CuPt-type In<sub>0.5</sub>Ga<sub>0.5</sub>P(11-20) surface, 6.1 Å thick; DFT-LDA; electron affinity 5.0 eV
Cd<sub>3</sub>HgSeTe<sub>3</sub>(11-20) surface in R3m, No. 160, 4.5 Å thick; DFT (PBEsol); electron affinity 3.6 eV
α-quartz SiO2 in P3221, (0001) surface, 10.9 Å film; DFT (PBEsol); electron affinity 4.7 eV [observed: SiO2 (amorphous): electron affinity 0.9 eV (298 K)]
Sb<sub>2</sub>SeTe<sub>2</sub> in R3m, No. 160, two-dimensional structure, 1 layer thick; r²SCAN+D3(BJ) (remark: doubtful); electron affinity 4.0 eV
Sn<sub>2</sub>GeSSe<sub>5</sub>, two-dimensional structure; hybrid DFT (HSE06) (remark: doubtful); electron affinity 5.2 eV
rock-salt ScN in Fm-3m, (001) surface, 6.8 Å film; DFT (PBE); electron affinity 3.3 eV
CaH<sub>4</sub>CdO<sub>4</sub> in P2/m, No. 10, two-dimensional structure, 3L; HSE06@PBE; electron affinity 1.6 eV
ordered Sn<sub>0.5</sub>Ge<sub>0.5</sub>O<sub>2</sub>(100) surface in Cmmm, No. 65, 9.7 Å thick; PBE+D3(BJ); electron affinity 7.0 eV
In<sub>3</sub>GaAlAs<sub>5</sub>(11-20) surface in R3m, No. 160, 4.2 Å thick; TPSS; electron affinity 3.5 eV
WMoS4 in Cm, sheet, 1 layer; PBE0@PBE; electron affinity 3.4 eV
ordered GeS<sub>0.5</sub>Se<sub>0.5</sub> in P2<sub>1</sub>/m, No. 11, two-dimensional structure, 1 layer thick; DFT-LDA; electron affinity 3.5 eV
SrBiS2F in P4/nmm, sheet, 2 layers; DFT-LDA; electron affinity 4.9 eV
CrGaS<sub>2</sub>Br<sub>2</sub> in Pmm2, No. 25, two-dimensional structure, 2L; hybrid DFT (HSE06) (remark: doubtful); electron affinity 5.2 eV
GeBi<sub>2</sub>Se<sub>2</sub>Te<sub>2</sub> in R3m, No. 160, two-dimensional structure, 1 layer thick; HSE03 (remark: doubtful); electron affinity 5.5 eV
wurtzite BP in P63mc, (10-10) surface, 8.3 Å film; RPBE; electron affinity 4.3 eV
ordered PbS<sub>0.5</sub>Se<sub>0.5</sub>(110) surface in P4/mmm, No. 123, 6.0 Å thick; HSE06@PBE; electron affinity 2.7 eV
InS in P6<sub>3</sub>/mmc, No. 194, two-dimensional structure, 2L; DFT (r2SCAN); electron affinity 4.5 eV
In2GaSbAs2 in P3m1, (11-20) surface, 6.6 Å film; DFT (PBE); electron affinity 4.4 eV
MgWO<sub>4</sub>(110) surface in I4<sub>1</sub>/amd, No. 141, 7.1 Å thick; DFT (PBEsol); electron affinity 3.4 eV
Ge<sub>2</sub>SiC(11-20) surface in P3m1, No. 156, 7.0 Å thick; DFT-LDA; electron affinity 4.3 eV
ordered Cd<sub>0.5</sub>Mg<sub>0.5</sub>Te(11-20) surface in P3m1, No. 156, 7.0 Å thick; HSE06@PBE; electron affinity 3.3 eV
GaAlO<sub>3</sub>(10-11) surface in R-3, No. 148, 16.3 Å thick; DFT-LDA; electron affinity 4.9 eV
Li<sub>2</sub>TaNbO<sub>6</sub>(11-20) surface in R-3, No. 148, 5.2 Å thick; DFT (PBEsol); electron affinity 3.5 eV
zinc blende GaP(110) surface, 5.8 Å thick; DFT (PBEsol); electron affinity 5.1 eV [observed: electron affinity 3.45 eV (single crystal, (110) face, cleaved surface, approximate preliminary value, photoemission)]